Computed values

famatinite-type Cu3AsSe4
functional: DFT (r2SCAN)
298 K rms displacement ⟨u_c²⟩^(1/2) of copper atoms: 0.129 angstrom
u_rms,⊥c(Cu, 298 K): 0.127 angstrom
298 K rms displacement ⟨u_c²⟩^(1/2) of arsenic atoms: 0.094 angstrom
u_rms,⊥c(As, 298 K): 0.096 angstrom
298 K rms displacement ⟨u_c²⟩^(1/2) of selenium atoms: 0.105 angstrom
u_rms,⊥c(Se, 298 K): 0.105 angstrom

ordered Sr0.375Ca0.625Te in R-3m, rhombohedral
functional: r²SCAN+rVV10
298 K rms displacement ⟨u_c²⟩^(1/2) of strontium atoms: 0.106 angstrom
u_rms,⊥c(Sr, 298 K): 0.105 angstrom
298 K rms displacement ⟨u_c²⟩^(1/2) of calcium atoms: 0.111 angstrom
u_rms,⊥c(Ca, 298 K): 0.112 angstrom
298 K rms displacement ⟨u_c²⟩^(1/2) of tellurium atoms: 0.102 angstrom
u_rms,⊥c(Te, 298 K): 0.102 angstrom

Na2Zn(SeO4)2·2H2O in P-1, triclinic
functional: DFT (r2SCAN)
√⟨u_a²⟩ of H at 298 K: 0.178 angstrom
b-axis RMS displacement of H at 298 K: 0.175 angstrom
298 K rms displacement ⟨u_c²⟩^(1/2) of hydrogen atoms: 0.154 angstrom
√⟨u_a²⟩ of Se at 298 K: 0.087 angstrom
b-axis RMS displacement of Se at 298 K: 0.095 angstrom
298 K rms displacement ⟨u_c²⟩^(1/2) of selenium atoms: 0.092 angstrom

Pb1 S2 in I4/mcm, tetragonal
functional: DFT (r2SCAN)
298 K rms displacement ⟨u_c²⟩^(1/2) of lead atoms: 0.133 angstrom
u_rms,⊥c(Pb, 298 K): 0.165 angstrom
298 K rms displacement ⟨u_c²⟩^(1/2) of sulfur atoms: 0.129 angstrom
u_rms,⊥c(S, 298 K): 0.112 angstrom